We ran HSE on calcium substituting for yttrium (CaY) (17-fold site) in YSi3 (I4/mmm, #139) (site fraction 1/8) (remark: doubtful) and found that its ΔE_sub is 0.8 eV.
When palladium substituting for copper (PdCu) in TlCuS (P4/nmm, #129) (site fraction 1/8) is calculated with PET-OMat-S (machine-learned potential) (remark: doubtful: it includes the strain energy of another functional's geometry), the ΔE_sub is 0.1 eV.
We ran HSE on boron substituting for carbon (B_C) (site 4 of 5) in Ti3VWC5 (R3m, #160) (site fraction 1/20) and found that its ΔE_sub is -0.6 eV.
When antimony substituting for cadmium (SbCd) in ordered Cd0.25Hg0.5Zn0.25S (P3m1, #156) (site fraction 1/4) is calculated with r²SCAN, the ΔE_sub is 3.1 eV.
We ran WC on Sr substituting for La in LaYO3 (P-6m2) (1 in 6) (remark: doubtful: it includes the strain energy of another functional's geometry) and found that its ΔE_sub is 2.8 eV.
We ran r2SCAN+SOC on ruthenium substituting for copper (RuCu) in Cu3Sn (P6_3/mmc, #194) (site fraction 1/18) (remark: doubtful) and found that its ΔE_sub is 0.4 eV.
When In substituting for Ge in La2Rh3Ge (R-3m) (1 in 4) is calculated with N12 (remark: doubtful: it includes the strain energy of another functional's geometry), the ΔE_sub is 1.1 eV.
When indium substituting for germanium (InGe) in SnGe2As4 (P-42m, #111) (site fraction 1/8) is calculated with MACE-MPA-0 (machine-learned potential), the ΔE_sub is -0.3 eV.
We ran LDA on zirconium substituting for tantalum (ZrTa) in Mg2TaN3 (C2/m, #12) (site fraction 1/6) (remark: doubtful: it includes the strain energy of another functional's geometry) and found that its ΔE_sub is 0.7 eV.
We ran MS-B86bl on sodium substituting for calcium (NaCa) (14-fold site) in Ca2PdAu3In2 (P3m1, #156) (site fraction 1/8) (remark: doubtful: it includes the strain energy of another functional's geometry) and found that its ΔE_sub is 1.5 eV.
We ran GGA-PBEsol on aluminum substituting for lead (AlPb) in scrutinyite (PbO2) (site fraction 1/8) and found that its ΔE_sub is -3.3 eV.
We ran PET-OMat-S (machine-learned potential) on cerium substituting for lanthanum (CeLa) in LaAuPb (Cmc2_1, #36) (site fraction 1/8) and found that its ΔE_sub is 0.7 eV.
We ran MACE-MPA-0 (machine-learned potential) on bismuth substituting for yttrium (BiY) (site 2 of 2) in Y3SnTe2 (C2/m, #12) (site fraction 1/15) and found that its ΔE_sub is 2.4 eV.
When phosphorus substituting for oxygen (P_O) (2-fold site) in NaCdVO4 (Cmcm, #63) (site fraction 1/16) is calculated with r²SCAN, the ΔE_sub is 5.3 eV.
We ran GGA-PBEsol on cobalt substituting for silver (CoAg) in CuAl2-type AgIn2 (site fraction 1/8) and found that its ΔE_sub is 0.4 eV.
We ran PET-OMAD-S (machine-learned potential) on bismuth substituting for antimony (BiSb) in RbKNaSb (P-3m1, #164) (site fraction 1/8) and found that its ΔE_sub is 0.1 eV.
We ran GGA-PBEsol on yttrium substituting for scandium (YSc) (next to 3 Ga, 1 Ni, 4 Ru and 6 Sc) in Sc4Ru2NiGa (R-3m, #166) (site fraction 1/16) and found that its ΔE_sub is 0.7 eV.
When chromium substituting for vanadium (Cr_V) (next to 3 S and 3 Se) in ordered VPtS1.5Se2.5 (P1, #1) (site fraction 1/4) is calculated with r²SCAN (remark: doubtful: it includes the strain energy of another functional's geometry), the ΔE_sub is 0.5 eV.
When lutetium substituting for yttrium (LuY) in SrY2O4 (Fd-3m, #227) (site fraction 1/8) is calculated with GGA-PBEsol, the ΔE_sub is 0.1 eV.
We ran PET-OMat-S (machine-learned potential) on hafnium substituting for titanium (HfTi) (site 2 of 3) in Ti5Ru6Zn (C2/m, #12) (site fraction 1/10) and found that its ΔE_sub is 0.0 eV.
When Co substituting for Ru in NbRuNiAl (I-4m2) (1 in 8) is calculated with LDA (remark: doubtful: it includes the strain energy of another functional's geometry), the ΔE_sub is 0.2 eV.
We ran r2SCAN+rVV10 on aluminum substituting for titanium (AlTi) (site 2 of 2) in ZnPbTi4N2 (P-6m2, #187) (site fraction 1/16) and found that its ΔE_sub is 2.3 eV.
When bismuth substituting for tellurium (BiTe) (site 1 of 6) in HgZn2Te3 (Cm, #8) (site fraction 1/18) is calculated with r2SCAN+SOC (remark: doubtful: it includes the strain energy of another functional's geometry), the ΔE_sub is 1.5 eV.
We ran r2SCAN+rVV10 on gallium substituting for indium (GaIn) (site 8 of 8) in ordered InAs0.625Sb0.375 (Pm, #6) (site fraction 1/16) (remark: doubtful: it includes the strain energy of another functional's geometry) and found that its ΔE_sub is 0.1 eV.